Computed values

intermetallic BaSrIn$_{2}$Sn$_{2}$ (space group #194) was studied in r²SCAN, where its interband ε2 (0.5 eV) equals 5.2, its interband ε2 (0.75 eV) equals 23, its interband ε2 (1 eV) equals 18, its interband ε2 (1.25 eV) equals 19, its interband ε2 (1.5 eV) equals 19 and its interband ε2 (2 eV) equals 22.
Within r²SCAN, Sc2FeRh (space group P4/mmm) is found to have an interband ε2 (0.5 eV) of 53, an interband ε2 (0.75 eV) of 43, an interband ε2 (1 eV) of 36, an interband ε2 (1.25 eV) of 24, an interband ε2 (1.5 eV) of 17 and an interband ε2 (2 eV) of 14.
Mg5Ag6Zn (space group Immm) was studied in r²SCAN, where its interband ε2 (0.5 eV) equals 61, its interband ε2 (0.75 eV) equals 22, its interband ε2 (1 eV) equals 8.2, its interband ε2 (1.25 eV) equals 5.4, its interband ε2 (1.5 eV) equals 5.6 and its interband ε2 (2 eV) equals 16.
Within r²SCAN, intermetallic La$_{12}$Rh$_{6}$In (space group #204) is found to have an interband ε2 (0.5 eV) of 55, an interband ε2 (0.75 eV) of 45, an interband ε2 (1 eV) of 46, an interband ε2 (1.25 eV) of 37, an interband ε2 (1.5 eV) of 26 and an interband ε2 (2 eV) of 18.
Within r2SCAN+rVV10, the silver molybdenum telluride AgMo$_{6}$Te$_{6}$ (space group #12) is found to have an interband ε2 (0.5 eV) of 2.0, an interband ε2 (0.75 eV) of 4.3, an interband ε2 (1 eV) of 4.5, an interband ε2 (1.25 eV) of 8.8, an interband ε2 (1.5 eV) of 10 and an interband ε2 (2 eV) of 15.
intermetallic La$_{2}$Ru$_{2}$Ga (space group #64) was studied in r²SCAN, where its interband ε2 (0.5 eV) equals 30, its interband ε2 (0.75 eV) equals 31, its interband ε2 (1 eV) equals 32, its interband ε2 (1.25 eV) equals 32, its interband ε2 (1.5 eV) equals 31 and its interband ε2 (2 eV) equals 26.
the yttrium platinum indium silicide Y$_{2}$Pt$_{4}$InSi$_{3}$ (space group #115) was studied in r²SCAN, where its interband ε2 (3 eV) equals 8.6 and its interband ε2 (5 eV) equals 8.6.
intermetallic Ca$_{6}$AgZn$_{5}$ (space group #65) was studied in r²SCAN, where its interband ε2 (3 eV) equals 6.5 and its interband ε2 (5 eV) equals 3.8.
intermetallic Sc$_{4}$Ru$_{2}$PdIn (space group #166) was studied in r²SCAN, where its interband ε2 (0.5 eV) equals 121, its interband ε2 (0.75 eV) equals 61, its interband ε2 (1 eV) equals 38, its interband ε2 (1.25 eV) equals 20, its interband ε2 (1.5 eV) equals 14 and its interband ε2 (2 eV) equals 12.
LaPd2Al (space group P63/mmc) was studied in r²SCAN, where its interband ε2 (3 eV) equals 10 and its interband ε2 (5 eV) equals 6.7.
Within r²SCAN, intermetallic LaPd$_{4}$Bi (space group #216) is found to have an interband ε2 (3 eV) of 15 and an interband ε2 (5 eV) of 8.1.
the manganese nickel copper nitride MnNi$_{2}$CuN (space group #123) was studied in r²SCAN, where its interband ε2 (3 eV) equals 12 and its interband ε2 (5 eV) equals 9.4.